layered hexagonal (held flat) AlN with In on 25% of the cation sites, with the dopants filling adjacent basal planes in turn, stress-free, Al36In12N48 cell by HSE06 on r²SCAN+rVV10 geometries (remark: not checked against measurements) -> relative energy with respect to the wurtzite phase 377.3 meV per formula unit